orthorhombic CaRhBi (space group No. 62) | DFT-PBEsol | magnetic moment per atom: 0.00 μ_B/atom
orthorhombic BaMg2O3 (space group No. 71) | G0W0 with spin-orbit coupling | calculated bandgap: 5.64 eV
monoclinic Y4ZnI5 (space group No. 12) | r2SCAN+rVV10 | magnetic moment per atom: 0.00 μ_B/atom
orthorhombic Rb2TiP2 (space group No. 72), (010) surface | HSE06, as a correction to r2SCAN+rVV10 | ionization potential from the HSE06 hybrid functional: 2.33 eV | EA (HSE06): 1.26 eV
tetragonal SrPd4Pb2 (space group No. 140), (100) surface | DFT-r2SCAN | molecular CH4 adsorption energy (DFT, r2SCAN): -0.20 eV
tetragonal magnesium indium telluride (MgIn2Te4) (space group No. 82) | DFT-HSE06 | calculated bandgap: 2.05 eV
monoclinic Rb2Ca2Si3O9 (space group No. 7) | r2SCAN+rVV10 | magnetic moment per atom: 0.00 μ_B/atom
Ni2TiIn (space group Fm-3m) | DFT-r2SCAN | modulus of rigidity (G): 52 GPa | Young's modulus (Y): 141 GPa